Simulation summary

loss of one I atom from adsorbed AlFI2 to the Al/Ni-terminated NiAl(110) surface, leaving AlFI* and I*
functional: rev-vdW-DF2
remark: this method puts whole depositions too far uphill; a bond is so stretched that an adsorbate may be little more than its pieces
reaction energy with each species adsorbed separately: -0.06 eV

amorphous WO3 with 4.1 OH per nm² (a model of tungsten's native oxide), reaction MoF6 → MoF5* + F*, 1.46 nm² cell
functional: rev-vdW-DF2//r2SCAN+rVV10
remark: not checked against measurements; one patch of a glass that a learned potential made
reaction energy from the separated reactants to the adsorbed products: -0.78 eV

hydrogen transfer from adsorbed SiH2N(C(CH3)(NCH3))(CH3) to the Ru/Si-terminated CsCl-type RuSi(110) surface leaving adsorbed SiHN(C(CH3)(NCH3))(CH3)
functional: optB88-vdW//rev-vdW-DF2
remark: not checked against measurements
reaction energy with each species adsorbed separately: 0.17 eV

clean (110) surface of tungsten, reaction HfCp(NMe2)3 → C11H22HfN3* + H* (by C-H scission; HfCp(NMe2)3 = (cyclopentadienyl)tris(dimethylamido)hafnium) at a full inhibitor layer of butyl(dimethylamino)dimethylsilane (bound by SiMe2(nBu)(NMe2) → SiC8H20N* + ½ H2; 2.0 per nm²), 1.48 nm² of surface per supercell
functional: r2SCAN+rVV10
remark: not checked against measurements; a product has no bond to the surface, and might desorb
reaction energy from the separated reactants to the adsorbed products: -0.09 eV